DFT results

AgTeBr in #11 | r²SCAN+SOC | spin-orbit-induced spin splitting in the valence band: 0.00 meV | linear spin-splitting coefficient for holes: 0.00 eV Å | conduction band spin-splitting energy: 0.00 meV | linear spin-splitting coefficient of the conduction band: 0.00 eV Å
Ba2MgSi2O7 in C2/c | r²SCAN+SOC | spin-orbit-induced spin splitting in the valence band: 0.00 meV | linear spin-splitting coefficient for holes: 0.00 eV Å | conduction band spin-splitting energy: 0.00 meV | linear spin-splitting coefficient of the conduction band: 0.00 eV Å
Bi3AuO6 in Cmc21 | r²SCAN+SOC | spin-orbit-induced spin splitting in the valence band: 49 meV | linear spin-splitting coefficient for holes: 0.42 eV Å | conduction band spin-splitting energy: 6 meV | linear spin-splitting coefficient of the conduction band: 0.21 eV Å
C12H15NO2 in #4 | r²SCAN+SOC | spin-orbit-induced spin splitting in the valence band: 0.00 meV | conduction band spin-splitting energy: 0.00 meV
Rb2Na2SiO4 in #61 | r²SCAN+SOC | spin-orbit-induced spin splitting in the valence band: 0.00 meV | linear spin-splitting coefficient for holes: 0.00 eV Å | conduction band spin-splitting energy: 0.00 meV | linear spin-splitting coefficient of the conduction band: 0.00 eV Å
Rb3NaBe2H8 in #164 | r²SCAN+SOC | spin-orbit-induced spin splitting in the valence band: 0.00 meV | linear spin-splitting coefficient for holes: 0.00 eV Å | conduction band spin-splitting energy: 0.00 meV | linear spin-splitting coefficient of the conduction band: 0.00 eV Å
K2PdCl2F4 in #139 | r²SCAN+SOC | spin-orbit-induced spin splitting in the valence band: 0.00 meV | linear spin-splitting coefficient for holes: 0.00 eV Å | conduction band spin-splitting energy: 0.00 meV | linear spin-splitting coefficient of the conduction band: 0.00 eV Å
PbBi2Se2S2 in #166 | r²SCAN+SOC | spin-orbit-induced spin splitting in the valence band: 0.00 meV | linear spin-splitting coefficient for holes: 0.00 eV Å | conduction band spin-splitting energy: 0.00 meV | linear spin-splitting coefficient of the conduction band: 0.00 eV Å
C20H14CdN16S2 in #2 | r²SCAN+SOC | spin-orbit-induced spin splitting in the valence band: 0.00 meV | linear spin-splitting coefficient for holes: 0.00 eV Å | conduction band spin-splitting energy: 0.00 meV | linear spin-splitting coefficient of the conduction band: 0.00 eV Å
Au2SiTe3 in #9 | r²SCAN+SOC | spin-orbit-induced spin splitting in the valence band: 110 meV | conduction band spin-splitting energy: 120 meV
CsAuI2 in C2/m | r²SCAN+SOC | spin-orbit-induced spin splitting in the valence band: 0.00 meV | linear spin-splitting coefficient for holes: 0.00 eV Å | conduction band spin-splitting energy: 0.00 meV | linear spin-splitting coefficient of the conduction band: 0.00 eV Å
UH4C8O6 in P-1 | r²SCAN+SOC | spin-orbit-induced spin splitting in the valence band: 0.00 meV | linear spin-splitting coefficient for holes: 0.00 eV Å | conduction band spin-splitting energy: 0.00 meV | linear spin-splitting coefficient of the conduction band: 0.00 eV Å
NaScP2S6 in #43 | r²SCAN+SOC | spin-orbit-induced spin splitting in the valence band: 3 meV | conduction band spin-splitting energy: 0.00 meV
Na2In2TeS3 in #5 | r²SCAN+SOC | spin-orbit-induced spin splitting in the valence band: 10 meV | linear spin-splitting coefficient for holes: 0.26 eV Å | conduction band spin-splitting energy: 0.00 meV | linear spin-splitting coefficient of the conduction band: 0.23 eV Å
C2H18CdN2O12S2 in #2 | r²SCAN+SOC | spin-orbit-induced spin splitting in the valence band: 0.00 meV | linear spin-splitting coefficient for holes: 0.00 eV Å | conduction band spin-splitting energy: 0.00 meV | linear spin-splitting coefficient of the conduction band: 0.00 eV Å
Cd[B(OH)4]2·2H2O in #13 | r²SCAN+SOC | spin-orbit-induced spin splitting in the valence band: 0.00 meV | linear spin-splitting coefficient for holes: 0.00 eV Å | conduction band spin-splitting energy: 0.00 meV | linear spin-splitting coefficient of the conduction band: 0.00 eV Å
LaPSe4 in #11 | r²SCAN+SOC | spin-orbit-induced spin splitting in the valence band: 0.00 meV | linear spin-splitting coefficient for holes: 0.00 eV Å | conduction band spin-splitting energy: 0.00 meV | linear spin-splitting coefficient of the conduction band: 0.00 eV Å
silver nitrate in #161 | r²SCAN+SOC | spin-orbit-induced spin splitting in the valence band: 29 meV | conduction band spin-splitting energy: 0.00 meV
double perovskite Sr2CdWO6 in #14 | r²SCAN+SOC | spin-orbit-induced spin splitting in the valence band: 0.00 meV | linear spin-splitting coefficient for holes: 0.00 eV Å | conduction band spin-splitting energy: 0.00 meV | linear spin-splitting coefficient of the conduction band: 0.00 eV Å
Rb2AuBr7 in #139 | r²SCAN+SOC | spin-orbit-induced spin splitting in the valence band: 0.00 meV | linear spin-splitting coefficient for holes: 0.00 eV Å | conduction band spin-splitting energy: 0.00 meV | linear spin-splitting coefficient of the conduction band: 0.00 eV Å
RbPaTe3 in #194 | r²SCAN+SOC | spin-orbit-induced spin splitting in the valence band: 0.00 meV | linear spin-splitting coefficient for holes: 0.00 eV Å | conduction band spin-splitting energy: 0.00 meV | linear spin-splitting coefficient of the conduction band: 0.00 eV Å
Sr2PtTeO6 in #12 | r²SCAN+SOC | spin-orbit-induced spin splitting in the valence band: 0.00 meV | linear spin-splitting coefficient for holes: 0.00 eV Å | conduction band spin-splitting energy: 0.00 meV | linear spin-splitting coefficient of the conduction band: 0.00 eV Å
Cs3ScS3 in #12 | r²SCAN+SOC | spin-orbit-induced spin splitting in the valence band: 0.00 meV | linear spin-splitting coefficient for holes: 0.00 eV Å | conduction band spin-splitting energy: 0.00 meV | linear spin-splitting coefficient of the conduction band: 0.00 eV Å
NaSrCuS2 in P2/c | r²SCAN+SOC | spin-orbit-induced spin splitting in the valence band: 0.00 meV | linear spin-splitting coefficient for holes: 0.00 eV Å | conduction band spin-splitting energy: 0.00 meV | linear spin-splitting coefficient of the conduction band: 0.00 eV Å
RbNaTl2Br8 in #82 | r²SCAN+SOC | spin-orbit-induced spin splitting in the valence band: 0.00 meV | conduction band spin-splitting energy: 0.00 meV
FrAuBr3 in I4/mmm | r²SCAN+SOC | spin-orbit-induced spin splitting in the valence band: 0.00 meV | linear spin-splitting coefficient for holes: 0.00 eV Å | conduction band spin-splitting energy: 0.00 meV | linear spin-splitting coefficient of the conduction band: 0.00 eV Å
potassium telluride in #225 | r²SCAN+SOC | spin-orbit-induced spin splitting in the valence band: 0.00 meV | linear spin-splitting coefficient for holes: 0.00 eV Å | conduction band spin-splitting energy: 0.00 meV | linear spin-splitting coefficient of the conduction band: 0.00 eV Å
C6H5NS4 in #14 | r²SCAN+SOC | spin-orbit-induced spin splitting in the valence band: 0.00 meV | linear spin-splitting coefficient for holes: 0.00 eV Å | conduction band spin-splitting energy: 0.00 meV | linear spin-splitting coefficient of the conduction band: 0.00 eV Å
KHAs2O6 in #14 | r²SCAN+SOC | spin-orbit-induced spin splitting in the valence band: 0.00 meV | linear spin-splitting coefficient for holes: 0.00 eV Å | conduction band spin-splitting energy: 0.00 meV | linear spin-splitting coefficient of the conduction band: 0.00 eV Å
BaAgAuGeSe4 in #5 | r²SCAN+SOC | spin-orbit-induced spin splitting in the valence band: 0.00 meV | linear spin-splitting coefficient for holes: 0.10 eV Å | conduction band spin-splitting energy: 5 meV | linear spin-splitting coefficient of the conduction band: 0.16 eV Å
CdIn4I6 in #128 | r²SCAN+SOC | spin-orbit-induced spin splitting in the valence band: 0.00 meV | linear spin-splitting coefficient for holes: 0.00 eV Å | conduction band spin-splitting energy: 0.00 meV | linear spin-splitting coefficient of the conduction band: 0.00 eV Å
BaAg2GeSe2S2 in C2 | r²SCAN+SOC | spin-orbit-induced spin splitting in the valence band: 0.00 meV | conduction band spin-splitting energy: 0.00 meV | linear spin-splitting coefficient of the conduction band: 0.06 eV Å